{"formula": "indium arsenide", "sg": "P42/mnm, #136", "case": "As on the In site (As_In)", "xc": "the study of a defect (r2SCAN, against HSE06's band edges)", "ΔH_f of the defect at E_F = E_VBM + E_g/2 in its most favorable growth limit [eV]": 1.11}
{"formula": "ordered GeSe0.5S0.5", "sg": "Pmn21, #31", "case": "H in an interstitial position (H_i)", "xc": "the study of a defect (r2SCAN+rVV10, against HSE06's band edges)", "ΔH_f of the defect at E_F = E_VBM + E_g/2 in its most favorable growth limit [eV]": 1.39}
{"formula": "SnCuNaTe2", "sg": "Pnma, #62", "case": "H in an interstitial position (H_i)", "xc": "the study of a defect (r2SCAN+rVV10, against HSE06's band edges)", "ΔH_f of the defect at E_F = E_VBM + E_g/2 in its most favorable growth limit [eV]": 1.44}
{"formula": "GaN", "sg": "Pbca", "case": "C on N's site", "xc": "the study of a defect (r2SCAN, against HSE06's band edges)", "ΔH_f of the defect at E_F = E_VBM + E_g/2 in its most favorable growth limit [eV]": 1.99}
{"formula": "ordered HgW0.5Mo0.5O4", "sg": "Pc, #7", "case": "substitutional Na impurity at the Hg site (Na_Hg)", "xc": "the study of a defect (r2SCAN, against HSE06's band edges, with one trapped carrier's self-interaction removed)", "ΔH_f of the defect at E_F = E_VBM + E_g/2 in its most favorable growth limit [eV]": 0.80}
{"formula": "SbTe2F6", "sg": "P-1, #2", "case": "H in an interstitial position (H_i)", "xc": "the study of a defect (r2SCAN+rVV10, against HSE06's band edges)", "ΔH_f of the defect at E_F = E_VBM + E_g/2 in its most favorable growth limit [eV]": 0.79}
{"formula": "SrBa5O6", "sg": "C2/m, #12", "case": "Ne in an interstitial position (Ne_i)", "xc": "the study of a defect (r2SCAN, against HSE06's band edges)", "ΔH_f of the defect at E_F = E_VBM + E_g/2 in its most favorable growth limit [eV]": 1.96, "formation energy of the interstitial with the Fermi level at midgap, referenced to the pure element [eV]": 1.96}
{"formula": "calcium metatantalate", "sg": "Pbcn, #60", "case": "H in an interstitial position (H_i)", "xc": "the study of a defect (r2SCAN, against HSE06's band edges)", "ΔH_f of the defect at E_F = E_VBM + E_g/2 in its most favorable growth limit [eV]": 0.48}
{"formula": "AlBeNd3S7", "sg": "P63, #173", "case": "substitutional P impurity at the S site (P_S)", "xc": "the study of a defect (r2SCAN, against HSE06's band edges)", "ΔH_f of the defect at E_F = E_VBM + E_g/2 in its most favorable growth limit [eV]": 1.33}
{"formula": "IrSiSe", "sg": "P21/c", "case": "interstitial H", "xc": "the study of a defect (r2SCAN, against HSE06's band edges)", "ΔH_f of the defect at E_F = E_VBM + E_g/2 in its most favorable growth limit [eV]": 1.58}
{"formula": "AlTiO6As", "sg": "C2, #5", "case": "F in an interstitial position (F_i)", "xc": "the study of a defect (r2SCAN, against HSE06's band edges)", "ΔH_f of the defect at E_F = E_VBM + E_g/2 in its most favorable growth limit [eV]": 1.78, "mid-gap formation enthalpy ΔH_f of the F interstitial (Δμ_F = 0 relative to the element) [eV]": -1.08}
{"formula": "AlTl4Br3Cl4", "sg": "P63, #173", "case": "substitutional S impurity at the Cl site (S_Cl)", "xc": "the study of a defect (r2SCAN+rVV10, against HSE06's band edges, with one trapped carrier's self-interaction removed)", "ΔH_f of the defect at E_F = E_VBM + E_g/2 in its most favorable growth limit [eV]": 0.41}
{"formula": "β-ZnP2", "sg": "P21/c", "case": "Si on P's site", "xc": "the study of a defect (r2SCAN, against HSE06's band edges)", "ΔH_f of the defect at E_F = E_VBM + E_g/2 in its most favorable growth limit [eV]": 1.28}
{"formula": "Y2ScIrO6", "sg": "P21/c", "case": "Ca on Y's site", "xc": "the study of a defect (r2SCAN, against HSE06's band edges, with one trapped carrier's self-interaction removed)", "ΔH_f of the defect at E_F = E_VBM + E_g/2 in its most favorable growth limit [eV]": -1.18}
{"formula": "SnGa2ZnN4", "sg": "Pc, #7", "case": "Zn on the Ga site (Zn_Ga)", "xc": "the study of a defect (r2SCAN, against HSE06's band edges)", "ΔH_f of the defect at E_F = E_VBM + E_g/2 in its most favorable growth limit [eV]": 1.06}
{"formula": "Na3TeF", "sg": "Pm-3m, #221", "case": "H in an interstitial position (H_i)", "xc": "the study of a defect (r2SCAN+rVV10, against HSE06's band edges)", "ΔH_f of the defect at E_F = E_VBM + E_g/2 in its most favorable growth limit [eV]": 2.34}
{"formula": "zinc silicon nitride", "sg": "P-4m2, #115", "case": "Ar in an interstitial position (Ar_i)", "xc": "the study of a defect (r2SCAN, against HSE06's band edges)", "ΔH_f of the defect at E_F = E_VBM + E_g/2 in its most favorable growth limit [eV]": 10.80, "formation energy of the interstitial with the Fermi level at midgap, referenced to the pure element [eV]": 10.80}
{"formula": "rubidium tin bromide", "sg": "Pnma, #62", "case": "H in an interstitial position (H_i)", "xc": "the study of a defect (r2SCAN, against HSE06's band edges)", "ΔH_f of the defect at E_F = E_VBM + E_g/2 in its most favorable growth limit [eV]": 0.94}
{"formula": "Pr3ErO6", "sg": "R-3", "case": "interstitial H", "xc": "the study of a defect (r2SCAN, against HSE06's band edges)", "ΔH_f of the defect at E_F = E_VBM + E_g/2 in its most favorable growth limit [eV]": 0.89}
{"formula": "AuSrO2", "sg": "C2/m, #12", "case": "H in an interstitial position (H_i)", "xc": "the study of a defect (r2SCAN, against HSE06's band edges)", "ΔH_f of the defect at E_F = E_VBM + E_g/2 in its most favorable growth limit [eV]": 1.44}
{"formula": "MoAs2Te2", "sg": "P3m1, #156", "case": "H in an interstitial position (H_i)", "xc": "the study of a defect (r2SCAN+rVV10, against HSE06's band edges)", "ΔH_f of the defect at E_F = E_VBM + E_g/2 in its most favorable growth limit [eV]": 1.35}
{"formula": "ordered LiIn0.5Al0.5Te0.5Se1.5", "sg": "Pc, #7", "case": "substitutional Sb impurity at the Te site (Sb_Te)", "xc": "the study of a defect (r2SCAN+rVV10, against HSE06's band edges)", "ΔH_f of the defect at E_F = E_VBM + E_g/2 in its most favorable growth limit [eV]": 1.39}
{"formula": "RhSiSe3", "sg": "R-3, #148", "case": "H in an interstitial position (H_i)", "xc": "the study of a defect (r2SCAN+rVV10, against HSE06's band edges)", "ΔH_f of the defect at E_F = E_VBM + E_g/2 in its most favorable growth limit [eV]": 1.46}
{"formula": "Cd3TeI4", "sg": "I-4m2", "case": "interstitial H", "xc": "the study of a defect (r2SCAN+rVV10, against HSE06's band edges)", "ΔH_f of the defect at E_F = E_VBM + E_g/2 in its most favorable growth limit [eV]": 1.91}
{"formula": "ordered BeTe0.5Se0.5", "sg": "Pca21, #29", "case": "substitutional As impurity at the Se site (As_Se)", "xc": "the study of a defect (r2SCAN+rVV10, against HSE06's band edges, with one trapped carrier's self-interaction removed)", "ΔH_f of the defect at E_F = E_VBM + E_g/2 in its most favorable growth limit [eV]": -0.20}
{"formula": "Be3ZnCd4S8", "sg": "P-4, #81", "case": "substitutional Na impurity at the Cd site (Na_Cd)", "xc": "the study of a defect (r2SCAN+rVV10, against HSE06's band edges, with one trapped carrier's self-interaction removed)", "ΔH_f of the defect at E_F = E_VBM + E_g/2 in its most favorable growth limit [eV]": 0.21}
{"formula": "WNb2Li3O6", "sg": "P-1, #2", "case": "H in an interstitial position (H_i)", "xc": "the study of a defect (r2SCAN, against HSE06's band edges)", "ΔH_f of the defect at E_F = E_VBM + E_g/2 in its most favorable growth limit [eV]": 2.93}
{"formula": "Sr2PtO4", "sg": "Pbam", "case": "Ag on Sr's site", "xc": "the study of a defect (r2SCAN, against HSE06's band edges)", "ΔH_f of the defect at E_F = E_VBM + E_g/2 in its most favorable growth limit [eV]": 0.09}
{"formula": "MgBeSe2", "sg": "I-42d", "case": "P on Se's site", "xc": "the study of a defect (r2SCAN, against HSE06's band edges)", "ΔH_f of the defect at E_F = E_VBM + E_g/2 in its most favorable growth limit [eV]": 0.96}
{"formula": "TaI3Br", "sg": "C2/m", "case": "interstitial H", "xc": "the study of a defect (r2SCAN+rVV10, against HSE06's band edges)", "ΔH_f of the defect at E_F = E_VBM + E_g/2 in its most favorable growth limit [eV]": 0.95}
{"formula": "ordered InSb0.5P0.5", "sg": "I-42d, #122", "case": "H in an interstitial position (H_i)", "xc": "the study of a defect (r2SCAN, against HSE06's band edges)", "ΔH_f of the defect at E_F = E_VBM + E_g/2 in its most favorable growth limit [eV]": 1.33}
{"formula": "DyZnAsO", "sg": "P63mc", "case": "interstitial H", "xc": "the study of a defect (r2SCAN, against HSE06's band edges)", "ΔH_f of the defect at E_F = E_VBM + E_g/2 in its most favorable growth limit [eV]": 0.34}